| Formula | Space group | Case | Theory | Remark | Electron affinity [eV] |
|---|---|---|---|---|---|
| Cu2ZnSiTe2Se2 (111) | #42 | terminated by half a plane of Zn over Te, from the bulk band edges | r2SCAN | - | 4.0 |
| C4H4N4O2Zn (11-1) | #14 | terminated by half a plane of O2H2 over N, from the bulk band edges | HSE06 | - | 1.9 |
| santarosaite (copper metaborate) | - | (110) face, terminated by O over B, from the bulk band edges | r2SCAN | - | 6.1 |
| C5H10ErNO8 (101) | #4 | terminated by O (out of NO2) over 2 O (out of C2H5O2), half a plane of H, C, C2H5 (out of C2H5O2), NO (out of NO2) and 2 O, from the bulk band edges | HSE06 | 4f levels left out | 2.2 |